Computed values

RPBE predicts that the Si_Al substitutional defect at the Al$_3$Sc(111)/Ti(0001) coincidence-lattice interface (1 solute per 0.87 nm², 1:4 surface unit cell match, twist angle 0°, Ti strain -1.6% and -1.6%) (remark: the same calculation in r2SCAN missed its lab check; an idealized interface, with no sites tried inside the Ti; a lower structure may exist; a lower, rearranged form isn't counted; the conductor would break within itself first) has a ΔW$_{sep}$ per solute atom (Rice-Wang), solute on the Ti fracture surface, negative for embrittlement of 0.86 eV. r²SCAN with HSE06 band edges predicts that Ge on C's site in Si2CN4 (space group Aea2) (remark: the host's gap may be too narrow) has a (-/0) thermodynamic transition level above the valence band edge of 2.79 eV, a (-/0) thermodynamic transition level below the conduction band edge of 2.98 eV, a (2-/-) thermodynamic transition level above the valence band edge of 4.01 eV and a (2-/-) thermodynamic transition level below the conduction band edge of 1.76 eV. LAK on r²SCAN geometries predicts that In$_2$O$_3$ in the Ia-3 structure with 3.12% substitution of In by Tl (9.5×10²⁰ cm⁻³) (neutral dopants periodically arranged on sites of symmetry 2 with 6-fold oxygen coordination, undoped lattice constants from r2SCAN, SOC omitted) (remark: not checked against measurements; another form is close in energy, and other methods may prefer it) has a number of free carriers per dopant atom in the host bands of 0.00. RPBE//r²SCAN+rVV10 predicts that MoO2Cl2 adsorbed on clean (10$\bar{1}$0) facet of Ru (0.92 nm² surface unit cell) (remark: not checked against measurements; its electronic state is in doubt; r2SCAN+rVV10's magnetism here may be an artefact) has a molecular ΔE$_{ads}$ (negative for binding) of -2.33 eV.